Computed values

diamond cubic elemental silicon, complex formed by a fluorine interstitial defect and a substitutional zinc dopant (F_i–Zn_Si), charge -1, C1 symmetry, local vibrational mode: the only one, mainly a stretch of Si-F / RPBE at r²SCAN's lattice / harmonic wavenumber (64-site cell, one k-point) 726 cm-1
(101) facet of SiO2 (α-cristobalite) terminated by NH2 at an areal density of 4.9 nm⁻², band of the scissor of NH2 bonded to Hf and Si (one mode per cell) at the reacting site after the step N-H* + Hf(NEtMe)4 → N-Hf(NEtMe)3* + HNEtMe, 1.6 nm² cell / rev-vdW-DF2 (remark: such values missed their lab check in r2SCAN+rVV10; one of several forms of this termination; the product may have lower forms) / harmonic wavenumber 1562 cm-1